r2SCAN+rVV10 gives P63/mmc WSe2(0001) on Fm-3m MgO(100) a work of separation of 0.42 J/m², a shortest distance across of 3.09 Å and an interface dipole of -0.09 eV.
r2SCAN+rVV10 predicts that hexagonal Nb2AlC(0001) covered by cubic TbMg(111) has a work of separation of 3.18 J/m², a shortest distance across of 2.91 Å and a contact potential of -1.46 eV.
r2SCAN+rVV10 predicts that cubic La2Hf2O7(110) covered by cubic AlP(110) has a work of separation of 1.18 J/m², a shortest distance across of 1.78 Å and an interface dipole of 1.69 eV.
r2SCAN+rVV10 predicts that hexagonal LaSeF(10-12) covered by orthorhombic YSi(010) (remark: this method failed a lab check: work of separation) has a work of separation of 1.44 J/m².
r2SCAN+rVV10 predicts that the Ag(111)/Y2Si2O7(110) interface (remark: this method failed a lab check: a work of adhesion's change between two substrates) has a work of separation of 0.70 J/m², a work of adhesion (at most twice the metal's surface energy) of 0.70 J/m² and a contact angle of 116 degrees.
r2SCAN+rVV10 predicts that the Au(111)/V-terminated V3Si(001) interface has a work of separation of 3.33 J/m², a work of adhesion (at most twice the metal's surface energy) of 2.45 J/m², a contact angle of 0 degrees and a spacing of 1.41 Å.
r2SCAN+rVV10 gives cubic HfC(100) covered by orthorhombic ZrSi2(010) a work of separation of 2.36 J/m², a shortest distance across of 1.89 Å and a contact potential of 0.33 eV.
r2SCAN+rVV10 gives InSe(0001) [P-6m2] covered by cubic MgPd(111) (remark: this method failed a lab check: work of separation) a work of separation of 0.78 J/m².